Simulation summary

a shorted capacitor of polar (Pca21) Hf0.5Zr0.5O2 (001) between W(110) electrodes, 8 cation planes thick, ordered alloy, bcc W strained to fit the film, abrupt single-domain model, polarization counted from cubic fluorite, with Ru in place of the metal of the electrode's first plane at its top interface, at the top electrode
functional: spin-polarized r2SCAN+rVV10 on geometries relaxed without spin
remark: the same calculation in r2SCAN+rVV10 missed its lab check; an electrode reconstructed; includes any change in the interface's bonding
Δφ_Bn on switching P from pointing toward the electrode to pointing away from it: -0.53 eV

A-La2O3, complex of a strontium substitutional on lanthanum and a hafnium substitutional on lanthanum, lowest formation energy configuration for each q
functional: r2SCAN
remark: unreliable, as a carrier is only weakly bound; depends on the cell's size; not checked against measurements
formation energy shift per percent of tensile biaxial (001) strain, q = -2, at E_F = E_V: -49 meV/%
strain sensitivity of the defect formation energy under [100] uniaxial tensile stress, signed minimum over orientations (q = -2, Fermi level at VBM): -15 meV/%
max. dE_f/dε over orientations (uniaxial stress ∥ [100], tensile ε > 0, q = -2, E_F = E_VBM): 0 meV/%

In-Ga-Zn oxide (amorphous, 10:1:1 metal atomic ratio), In atom (bonded to 5 O; 3.36 Å from the defect) at interstitial H (charge +1; as a hydroxyl; nearest metals Zn at 2.5 Å, In at 2.7 Å, In at 2.8 Å, In at 2.8 Å and In at 3.4 Å)
functional: r2SCAN
remark: such values missed their lab check, which had only other elements; a learned potential made the glass
¹¹⁵In NMR quadrupolar coupling parameter C_Q: 241 MHz
EFG asymmetry parameter η: 0.65

α-cristobalite SiO2(101) with 4.9 single silanols per nm², band of the Hf-O stretch of OH bonded to Hf and In (one mode per cell) at the reacting site after the step Hf-O-H* + InMe3 → Hf-O-InMe2* + CH4 (earlier: HfCl4 binds at O-H and loses Cl as HCl, then H2O replaces the grafted group's Cl with OH, releasing HCl (three times)), 1.6 nm² cell
functional: r2SCAN+rVV10
remark: not checked against measurements; the product may have lower forms
IR intensity per cell with the field normal to the surface: 20 km/mol

Mg-substituted SiGe (F-43m, Ge-site dopant fraction 6.25%, dopant concentration 1.5×10²¹ cm⁻³), ordered alloy, neutral dopants in a periodic supercell, undoped r2SCAN lattice parameters, without SOC
functional: HSE06 on r2SCAN geometries
remark: not checked against measurements; its carriers are neither clearly free nor bound
dopant-induced CB edge shift (host-core reference): 0.119 eV
unfolded weight at the conduction band edge E_c: 94 %
fraction of the conduction band edge state on magnesium: 1.0 %

FeCl2 (10-14), reaction Fe* + 2 Cl* + pyridine(g) → Fe vacancy + FeCl2(py)(g) (py = pyridine) at a top Fe atom (originally bonded to 5 Cl), 1.50 nm² slab cell
functional: r2SCAN+rVV10
remark: not checked against measurements; includes a rearrangement of the surface; the vacancy's form may be peculiar to r2SCAN+rVV10
overall reaction energy, normalized per atom removed: 0.92 eV

aqueous conversion of [Pb(C6H6O7)(H2O)5] (distorted pentagonal pyramidal, singlet, ligand bound by 1 carboxyl O, protonated at alcohol O and carboxyl O) to [Pb(C6H6O7)(H2O)3] (square pyramidal, singlet, ligand bound by 1 alcohol OH and 1 carboxyl O, protonated at carboxyl O and coordinated alcohol O), balanced by liquid water; ligand, in any protonation state: citrate
functional: LC-ωPBE-D3(BJ)/SMD//B3LYP-D4 with no outer waters
remark: not checked against measurements
standard ΔG at 25 °C: -17.4 kJ/mol

alpha-Al2O3 in R-3c, complex of a fluorine substitutional on oxygen and a chlorine substitutional on oxygen, lowest formation energy configuration for each q
functional: r2SCAN
remark: not checked against measurements
lowest principal elastic dipole moment at charge -2 and E_F = E_v (positive sign: defect expands the lattice): 23.3 eV
second-largest principal value of the elastic dipole tensor P_ij at q = -2 with the Fermi level at the valence band edge (positive sign for expansion): 45.5 eV
highest principal component of the elastic dipole tensor, P_max (charge state -2, Fermi level at the valence band maximum, positive for expansion of the host): 67.5 eV

PH3* dissociation to PH2* and H* on Mo/Si-terminated t-MoSi2(110)
functional: harmonic transition-state theory on rev-vdW-DF2
remark: this method missed its lab check on barriers
log₁₀ of the forward rate constant k_f (s⁻¹) at 200 °C: 4.3
log₁₀ of the forward rate constant k_f (s⁻¹) at 300 °C: 5.7
log₁₀ of the forward rate constant k_f (s⁻¹) at 400 °C: 6.6
log10 of the reverse rate constant in s⁻¹ at 300 °C, per site at unit coverages: 6.7
log10 γ at 300 °C, γ = reaction probability per gas-surface collision: 0.0

cubic SZn, hydrogen in an interstitial position
functional: G₀W₀@r2SCAN + r2SCAN relaxation energies
remark: the host's gap may be too narrow; a doubtful quasiparticle; not converged with the cell's size; not checked against measurements
transition level ε(+/-) measured from the VBM: 2.42 eV

GaInO4Zn in P2/m, complex of a nitrogen substitutional on oxygen and a nitrogen substitutional on oxygen, Ga and Zn ordered in rows, charge +1, spin 1/2, on the O site with 2 Ga and 2 Zn at a mean 1.99 Å and the O site with 2 Ga and 2 Zn at a mean 1.99 Å, about C2h symmetry
functional: r2SCAN on HSE06 geometries
combined contribution of all gallium atoms to the net spin magnetisation: 0.01 electrons
combined contribution of all indium atoms to the net spin magnetisation: 0.00 electrons
combined contribution of all nitrogen atoms to the net spin magnetisation: 0.81 electrons
combined contribution of all oxygen atoms to the net spin magnetisation: 0.09 electrons
combined contribution of all zinc atoms to the net spin magnetisation: 0.10 electrons

additional Cl atom in a-Ta4N, one cell, deepest site, nearby atoms: Ta (2.47, 2.54, 2.64, 2.64, 2.70 Å), ZPE omitted
functional: PBEsol on rescaled r2SCAN geometries
remark: not checked against measurements; a most stable site has a host atom moved to another place, and a lower one may have been missed; a learned potential made the glass
solution energy per atom at the most stable site relative to Cl2 gas: -0.34 eV